Simulation summary

The band of the bend of OH bonded to three La (the 3rd highest in wavenumber of 3 such; 2 modes per cell) at the reacting site before the step O-HfCl3* + H2O → O-HfCl2(OH)* + HCl (earlier: HfCl4 binds at O-H and loses Cl as HCl) on hexagonal La2O3(0001) hydroxylated to 10.0 OH groups per nm² (1.2 nm² cell) was studied in r²SCAN+rVV10 (remark: not checked against measurements; one of several forms of this termination; less sure, as it couples to atoms that were held), where its absolute IR intensity A per cell (E-field perpendicular to the surface) equals 1.7 km/mol.

Within r2SCAN meta-GGA, an O atom (neighbours Ga at 1.85 Å (which has 4 O), In at 2.07 Å (6 O), In at 2.14 Å (6 O)) in a-In–Ga–Zn–O with cation ratio In:Ga:Zn = 3:1:1 (defect-free, quenched sample 5) (remark: not checked against measurements; a learned potential made the glass) is found to have an initial-state oxygen 1s core-electron binding energy minus its mean value in the film without defects of 0.25 eV.

Within DFT (PBEsol), Al at the coincidence interface of Ir(111) with TiN(001) (one solute atom per 1.02 nm², matched at 16:11 surface cells, rotated by 4.3°, TiN strained by 3.6% and 0.3%) (remark: not checked against measurements; an idealized interface, with no sites tried inside the TiN) is found to have a minimum segregation energy over all sites, relative to a substitutional site in bulk Ir (negative if bound) of -0.22 eV.

The reaction H(g) → H(surface) on H-covered Ag(111) at a coverage of 27.8 H atoms/nm², starting from the clean surface (0.86 nm² cell) was studied in RPBE//r²SCAN+rVV10 (remark: r2SCAN+rVV10 missed its lab check; a rebuilt layer, which a real surface needn't reach), where its mean ΔE_rxn from zero up to this coverage equals -1.73 eV.